First-principles data

## C15 HfV2 [Fd-3m, #227]
DFT (LDA) results
calculated bandgap energy: 0.00 eV
observed: band gap 0 eV (C15 Laves (MgCu2 type), a metal, no gap)

## GeSiC2 [P-4m2]
HSE06@PBE results
calculated bandgap energy: 2.37 eV

## Al1 As1 P1 Sb1 [P3m1, #156]
DFT-PBE results
remark: doubtful: the gap is so narrow that the bands may be crossed or inverted
calculated minimum vertical band gap: 0.448 eV

## Sr2ZrTiO6 [P4/mmm]
DFT-PBE results
calculated bandgap energy: 1.79 eV